We ran PET-OMat-S (machine-learned potential) on Tl2SiSTe2 (space group I4mm) and found that its formation energy per atom is -0.14 eV atom⁻¹. We ran PET-MAD-S 1.6 (machine-learned potential) on SrNbNO2 (space group P4mm) and found that its bulk modulus B is 105 GPa. We ran DFT-PBEsol on intermetallic Cd3PrBi2 (space group P-3m1) and found that its D(E) averaged from about 0.2 eV below to about 0.2 eV above EF is 1.576 states/eV per atom, its DOS spin polarization near EF is 77.12 % and its highest spin magnetic moment among all atomic sites is 2.175 μB. We ran DFT-HSE06 on silver scandium aluminum oxide (Ag2ScAlO4) (space group P2/m) and found that its calculated direct band gap is 3.265 eV. When Hf6C2B (space group P-31c) is calculated with SevenNet-0 (machine-learned potential), the transverse sound velocity vt of the polycrystalline aggregate is 1.969 km s⁻¹ and the elastic Debye temperature θD is 256.0 K. We ran DFT-HSE06 on strontium vanadium fluoride (SrVF6) (space group R-3m) (opposite spins on successive (10-11) layers) and found that its total magnetic moment per atom is 0.00 μ_B/atom. When cobalt nickel chloride (CoNiCl6) (space group R-3m) is calculated with r²SCAN+rVV10 (remark: doubtful: the average over energy may be far from the value at the Fermi level itself, and can even change the other way), the D(E) averaged from about 0.4 eV below to about 0.4 eV above EF is 0.447 states/eV per atom. We ran DFT-HSE06 on Cd2Zn2SeTe3 (space group Fmm2) (ordered, space group C2) and found that its calculated bandgap is 1.63 eV.